Computed values

Within DD-PBE0 on HSE06 geometries, Ti on Sn's site in rutile SnO2 in P42/mnm (charge +1, spin 1/2, about C2v symmetry, nucleus: Sn with 6 O at 2.05 to 2.09 Å, 4.83 Å from the atom with the most spin, mean of 4 alike) (remark: the isotropic part lacks core polarization) is found to have a ¹¹⁹Sn isotropic hyperfine parameter of 13.3 MHz and a ¹¹⁹Sn dipolar hyperfine coupling T (A∥ = a_iso + 2T) of -0.69 MHz.
Within PBEsol on HSE06 geometries, Sn on Ga's site next to a vacancy of Ga in InGaZnO4 in P2/m (Ga and Zn ordered in rows, charge -1, spin 1/2, about C1 symmetry, nucleus: Sn with 5 O at 1.94 to 2.06 Å, part of the defect, 4.01 Å from the atom with the most spin) (remark: this charge is never the stable one; the isotropic part lacks core polarization) is found to have a ¹¹⁹Sn isotropic hyperfine parameter of 8.31 MHz and a ¹¹⁹Sn dipolar hyperfine coupling T (A∥ = a_iso + 2T) of 0.41 MHz.
The carbon–tin complex (C_i–Sn_Si) in Si (charge -1, spin 1/2, about Cs symmetry, nucleus: Sn with 4 Si at 2.55 to 2.63 Å, part of the defect, 3.24 Å from the atom with the most spin) was studied in PBEsol on HSE06 geometries (remark: probably depends on the cell's size; the isotropic part lacks core polarization), where its ¹¹⁹Sn isotropic hyperfine parameter equals -451 MHz and its ¹¹⁹Sn dipolar hyperfine coupling T (A∥ = a_iso + 2T) equals 8.73 MHz.